Compound & Symmetry & Functional & Remark & Alloy formation enthalpy from the I$\bar{4}$2d parent compounds CdGeAs$_{2}$ and SnGeAs$_{2}$ [meV per atom] \\
\hline
CdSnGe2As4 & I-4 & vdW-DF3-opt1 & doubtful: the cell and its end members may not have kept one structure & 36.17 \\